* cubic AlAs in F-43m, As replacing Al at the As-core 60-degree full dislocation, Burgers vector 1/2⟨110⟩, line along ⟨110⟩, glide plane (111), core structure: glide set, with a 5/7 ring and a single period, one defect per 16.1 Å of line: dielectric-dependent r²SCAN hybrid on r²SCAN geometries (remark: the same calculation in r2SCAN missed its lab check in Si; includes the potential of a charged line, which depends on the cell) E_b to the dislocation (E_b > 0 attractive), E_F at midgap, q_core = +2, q_bulk = +1 0.73 eV
* GaAs in F-43m, interstitial Ni at the Ga core of the Frank partial of vacancy type, Burgers vector 1/3⟨111⟩, line along ⟨110⟩, fault plane (111), lowest core structure found, one defect per 16.0 Å of line: HSE06 on r²SCAN geometries (remark: the same calculation in r2SCAN missed its lab check in Si) dislocation binding energy of the defect with charge 0, positive if attractive 0.88 eV
* cubic CdTe in F-43m, substitutional Al on the Cd site at the Cd-core 30° Shockley partial, Burgers vector 1/6⟨112⟩, line along ⟨110⟩, glide plane (111), core structure: glide set, unreconstructed, one defect per 18.5 Å of line: DFT-r2SCAN (remark: this method missed its lab check in Si; only the best place tried, as it's hardly bound or is repelled; includes the potential of a charged line, which depends on the cell) dislocation binding energy of the defect with charge +1, positive if attractive -0.15 eV
* AlN in P63mc, C on N's site at the threading mixed (a+c) dislocation, Burgers vector 1/3⟨11-23⟩, line along [0001], glide plane (1-100), lowest core structure found, one defect per 10.0 Å of line: HSE06 on r²SCAN geometries (remark: the same calculation in r2SCAN missed its lab check in Si; may not be converged with the cell's size) segregation energy to the dislocation with E_F at VBM + 1.35 eV, sign chosen so that positive means attraction 2.97 eV, segregation energy to the dislocation with E_F at VBM + 4.15 eV, sign chosen so that positive means attraction 1.09 eV